First-principles data

Mg₂TiO₄ (space group P4₁22); SevenNet-l3i5 (machine-learned potential); formation energy per atom -2.89 eV per atom [measured: Mg2TiO4 (Fd-3m): formation enthalpy = -2165 kJ/mol, or -3.2056 eV/atom (298 K)]